Task: estimate the rev-vdW-DF2 result for SiBr2N(CH3)2 on tetragonal WSi2(112) with Si termination (remark: this method missed its lab check).
Answer: formation energy referenced to gas-phase CH4, NH3, SiH4, HBr and H2 -2.04 eV

Task: estimate the PBEsol on HSE06 geometries result for a defect pair of a substitutional carbon impurity and chromium at an interstitial site in diamond cubic Si (charge 0, spin 2, about Cs symmetry, nucleus: Si with 1 C at 1.91 Å and 3 Si at 2.37 to 2.42 Å, 3.8 Å from the atom with the most spin).
Answer: N↑ − N↓ in the atom's Voronoi cell 0.029 electrons

Q: What does transition-state theory on optB88-vdW//r2SCAN+rVV10 give for the reaction [C4H9S]* + MoO2Br2 → Br* + [C4H9S]MoO2Br at a full inhibitor layer of butanethiol (bound by BuSH → C4H9S* + ½ H2; 5.6 per nm²) on clean TiN(100) surface (1.78 nm² supercell, gas pressure 10 Pa) (remark: not checked against measurements; from a constrained structure, not a true saddle; the reference layer relaxed to a lower form; the top may be a constrained point on the way into the layer; with estimated vibrations)?
A: The log10 of the first-order rate constant for reaction of the adsorbed species, in s⁻¹, at 400 °C is -2.1.

Task: estimate the r2SCAN result for an O atom (bonded to 2 In and 1 Ga; 3.73 Å from the defect) at interstitial H (charge -1; as H on metal; nearest metals In at 1.8 Å, In at 1.9 Å, Ga at 2.8 Å, Ga at 3.0 Å and Ga at 3.7 Å) in amorphous In-Ga-O with In:Ga = 3:1 (remark: not checked against measurements; a learned potential made the glass; usually not the lowest form at this charge; without the cell's charged background, about 0.2 eV higher per unit of positive charge; with the core hole its sign may differ).
Answer: O 1s XPS binding energy shift (initial-state approximation) referenced to the mean of all O sites in the defect-free film 0.42 eV and initial-state ΔBE(O 1s) vs. the same atom without the defect -0.04 eV